DFT results

At the RPBE//rev-vdW-DF2 level, the reaction Ir(cod)(Cp)* → Ir(Cp)* + cod* on Ir(100) (cod: 1,5-cyclooctadiene) (remark: only an estimate, as no saddle converged) shows an activation barrier from the adsorbed reactant of 3.77 eV and an energy of the transition state relative to the gas-phase reactant of 3.70 eV.
At the r2SCAN+rVV10//rev-vdW-DF2 level, the reaction CCHCHC* → CHCHC* + C* on Ru(0001) precovered with 9.8 O per nm² (1.02 nm² cell) (remark: the same calculation in rev-vdW-DF2 missed its lab check on clean surfaces' barriers; the barrier may be too high, as the path starts above the reactants' lowest state) shows an activation barrier from the adsorbed reactant of 2.15 eV, a reverse activation barrier from the separately adsorbed products of 0.98 eV and an energy of the transition state less that on the clean surface, both relative to the gas of 2.49 eV.
According to optB88-vdW//rev-vdW-DF2, the reaction MoH2(EtCp)2* → MoH(EtCp)2* + H* on Mo(110) precovered with 9.1 O per nm² (1.75 nm² cell) (remark: the same calculation in rev-vdW-DF2 missed its lab check on clean surfaces' barriers; an adsorbate's ring lies on the surface, and has nearly left its metal) has an activation barrier from the adsorbed reactant of 0.27 eV.
At the RPBE//rev-vdW-DF2 level, RhF6* dissociation to RhF5* + F* on CO/Rh(111) with 7.9 CO species/nm² (A = 1.01 nm²) shows an activation barrier from the adsorbed reactant of 0.78 eV.